Computed values

Task: estimate the r2SCAN result for Ba<sub>4</sub>Bi<sub>2</sub>O<sub>9</sub> (P-1).
Answer: bulk modulus K 72 GPa